Calculated properties

crystal	symmetry	system	functional	remark	result
AlRh	Pm-3m	iridium diffusion by exchange with a vacancy, starting from Ir on Al's site and a vacancy of Al, whose lowest pair has Ir moved to Rh's site	RPBE on r2SCAN geometries	not checked against measurements; the host rearranges differently round the pair and the lone vacancy	solute–vacancy binding energy (positive = attractive) 0.24 eV
gas-phase protonolysis TS for Sn(OH)Cl3 + H2O → Sn(OH)2Cl2 + HCl	-	singlet path	ωB97X-D3(BJ)	-	imaginary frequency ν‡ (absolute value) 615 cm^-1; Hirshfeld fragment charge (first reactant) -0.05 e
β-Ga2O3	C2/m	iron substituting for gallium next to beryllium substituting for gallium, charge +1, at a 4-fold site of Ga and a 6-fold site of Ga, C1 symmetry, local vibrational mode: the highest of 2	PBEsol at r2SCAN's lattice	its lab check passed, but had no case like this	vibrational frequency in the harmonic approximation 906 cm^-1
clean (100) surface of germanium with p(2×2) ordering of buckled dimers	-	surface Ge atom (bonded to 3 Ge, and to N of the adsorbate; 0.5 Å below the adsorbate-free surface's top heavy atom) beside intact adsorbed trisilylamine, coverage 0.78 per nm²	r2SCAN ΔSCF on r2SCAN+rVV10 geometries	its lab check passed, but had no case like this; a 3p hole stands in for the 3d one; at best metastable, as a reacted form is lower	EB(Ge 3d5/2) (adsorbate-free surface E_vac = 0, calibrated to one experimental line) 34.26 eV; Ge 3d5/2 binding energy shift relative to the substrate peak 0.46 eV; initial-state term of ΔEB(Ge 3d5/2) relative to the substrate line 0.36 eV; core-hole screening contribution to the Ge 3d5/2 BE shift relative to the substrate signal 0.10 eV